DFT results

We ran DFT (r2SCAN) on Ac3NpO7 in Cmcm, #63 and found that its distance to the convex hull is 0.0 meV/atom, its E_coh is 6.82 eV per atom, its crystal density is 8.87 g/cm³ and its spin-orbit-corrected formation energy per atom is -3.665 eV per atom.
When stannite CuZn2GaS4 is calculated with DFT (r2SCAN), the m_h* (ab plane) is 1.2 mₑ and the m_h* (∥ c) is 1.0 mₑ.
We ran DFT (r2SCAN) on Ti5NbPd4 in P4/mmm, #123 and found that its D(E_F) is 0.92 per eV per atom.
When C12H9F3N2Si in P-1, #2 is calculated with r2SCAN+rVV10, the silicon electric field gradient (V_zz) is -4.99 ×10²¹ V/m² and the quadrupole asymmetry parameter for silicon is 0.25.
When Ba2Rh5Ge4 in Fmmm is calculated with DFT (r2SCAN), the interband imaginary permittivity ε″ at 0.5 eV is 81, the interband imaginary permittivity ε″ at 0.75 eV is 34, the interband imaginary permittivity ε″ at 1 eV is 23, the interband imaginary permittivity ε″ at 1.25 eV is 25, the interband imaginary permittivity ε″ at 1.5 eV is 15 and the interband imaginary permittivity ε″ at 2 eV is 13.
When Mo6GaAl in Pm-3 is calculated with DFT (r2SCAN) (remark: metallic, and in good metals electrons carry most of the heat), the Pugh ratio (K/G) is 1.86, the speed of sound (longitudinal) is 6.67 km s⁻¹, the shear-wave speed c_s is 3.73 km s⁻¹, the average sound velocity is 4.15 km s⁻¹, the Debye temperature T_D is 500 K and the theoretical minimum κ_L is 1.3 W/mK.
When Sc2MnSi2 in P4/mbm, #127 is calculated with DFT (r2SCAN), the ρλ product along the least favorable axis is 25.6 ×10⁻¹⁶ Ω m².
We ran DFT (r2SCAN) on La3YAg4 in P4/mmm and found that its interband imaginary permittivity ε″ at 3 eV is 7.2 and its interband imaginary permittivity ε″ at 5 eV is 5.2.